B7GaN8 (Imm2), external pressure of 1.5 GPa by r²SCAN+D3(BJ) => distance from gallium to the furthest atom in its first coordination sphere 1.653 Å, relative volume variation -3.747 %
GaAl6P7 (Cm), -2% biaxial strain in the (010) plane by r²SCAN => distance from gallium to the furthest atom in its first coordination sphere 2.360 Å, strain perpendicular to the (010) plane 1.291 %
Ga3In2N5 (C2), -1% uniaxial deformation along [010] by PBEsol => distance from gallium to the furthest atom in its first coordination sphere 1.968 Å
GaInSeTe (Ima2), (001) plane strained biaxially by +1% by PBEsol => distance from gallium to the furthest atom in its first coordination sphere 2.656 Å, strain perpendicular to the (001) plane -0.735 %
Ga3AsSb2 (Imm2) by r²SCAN => distance from gallium to the furthest atom in its first coordination sphere 2.655 Å
GaN7Sc5Y (Cm), (001) plane strained biaxially by +2.4% by PBEsol => distance from gallium to the furthest atom in its first coordination sphere 2.279 Å, strain perpendicular to the (001) plane -1.698 %
In2Ga2AsSb3 (Cm), +1.5% biaxial strain in the (001) plane by PBEsol => distance from gallium to the furthest atom in its first coordination sphere 2.690 Å, strain perpendicular to the (001) plane -1.317 %
GaInN2 (Pmn21), +2% uniaxial deformation along [010] by PBE => distance from gallium to the furthest atom in its first coordination sphere 2.026 Å, mean strain normal to the load axis -0.573 %
GaIn3P2Sb2 (Cmm2), external pressure of 4 GPa by PBEsol => distance from gallium to the furthest atom in its first coordination sphere 2.579 Å, relative volume variation -6.091 %
AlGaIn2N4 (Cm), (100) plane strained biaxially by +1% by PBEsol => distance from gallium to the furthest atom in its first coordination sphere 2.014 Å, strain perpendicular to the (100) plane -0.673 %
As2Ga5InN4 (Cm), +1.5% uniaxial deformation along [010] by PBEsol => distance from gallium to the furthest atom in its first coordination sphere 2.088 Å, mean strain normal to the load axis -0.397 %
AlGaN3Sc (Imm2) by PBE => distance from gallium to the furthest atom in its first coordination sphere 2.212 Å